DFT results

- In2SSe2 (C2/m): HSE06+D3(BJ) mean electron mass 0.16 m_e
- CoSI (C2/m, no. 12), free-standing 2D crystal, 2-layer: rev-vdW-DF2 (remark: doubtful) mean electron mass 0.41 m_e
- InGaAl6As6BiSb (Cm, no. 8): r2SCAN meta-GGA (remark: doubtful: the gap is so narrow that the bands may be inverted) mean electron mass 0.10 m_e
- BiSbSTe2 (Cm, no. 8): SCAN mean electron mass 0.20 m_e
- KTlInF7 (Amm2, no. 38): DFT (PBEsol) mean electron mass 0.47 m_e
- MnAlSi (I4mm, no. 107): r2SCAN meta-GGA (remark: doubtful) mean electron mass 1.03 m_e
- ZnIn2Se4 (P-42m): v2-sregTM mean electron mass 0.15 m_e
- AlGa3P2Sb2 (Pm, no. 6): r2SCAN meta-GGA (remark: doubtful: the gap is so narrow that the bands may be inverted) mean electron mass 0.12 m_e
- SbSeCl (R-3m), sheet, 2 layers: rVV10 mean electron mass 0.18 m_e
- ordered WS1.5Te0.5 (P2/m, no. 10): TASK mean electron mass 0.56 m_e
- W2S2TeSe (Imm2, no. 44): r²SCAN+D3(BJ) mean electron mass 0.40 m_e
- Cs3Rb2CuBiSb (R3m, no. 160): DFT (PBEsol) mean electron mass 0.17 m_e
- Sb2S2Te (R-3m, no. 166): LDA (VWN) mean electron mass 0.15 m_e
- KFeAgF6 (C2, no. 5): HSE06 hybrid DFT (remark: doubtful) mean electron mass 7.87 m_e
- Li4SrAs2 (R-3m): r2SCAN meta-GGA mean electron mass 0.41 m_e
- Ag3AsS4 (I-42m, no. 121): DFT (PBEsol) (remark: doubtful: the gap is so narrow that the bands may be inverted) mean electron mass 0.06 m_e
- InAlO3 (Cmc21, no. 36): r2SCAN meta-GGA mean electron mass 0.32 m_e
- WMoSe2Te2 (C2/m): rev-vdW-DF2 (remark: doubtful) mean electron mass 0.56 m_e
- N2SI2 (P21/c), sheet, 2 layers: rev-vdW-DF2 mean electron mass 1.33 m_e
- Rb2ScSbTe4 (P2/m, no. 10): HSE06 hybrid DFT (remark: doubtful) mean electron mass 0.21 m_e
- Rb2PdSSe (Cmc21): r²SCAN+D3(BJ)-ATM mean electron mass 0.76 m_e
- CuZnGaS3 (Cm): DFT-LDA mean electron mass 0.12 m_e
- K2SnBr4 (C2/m, no. 12): r2SCAN meta-GGA mean electron mass 0.64 m_e
- Pb2CdSTe2 (P-3m1, no. 164): DFT (PBEsol) (remark: doubtful: the gap is so narrow that the bands may be inverted) mean electron mass 0.19 m_e